First-principles data

compound, symmetry, method, remark, total-energy difference E − E_Imma [meV atom⁻¹]
stishovite (silicon dioxide), -, non-SCC DFTB (tight binding), -, 154.2
hexagonal yttrium monoaluminate, -, DFT-LDA, -, 103.1
ilmenite cadmium titanium oxide, -, PBE+U, doubtful: it includes the strain energy of another functional's geometry, -46.26
AlYSe3, "P63/mmc, No. 194", DFT (PBEsol), -, -28.49
rhombohedral perovskite lanthanum aluminum oxide, -, DFT (PBEsol), -, 0.04
InCu, "R-3m, No. 166", MACE-MPA-0 (machine-learned potential), -, 75.97
tetragonal strontium zirconium oxide, "I4/mcm, No. 140", DFT (PBEsol), -, 5.43
PdF2-type magnesium difluoride, -, DFT (PBE), -, -27.69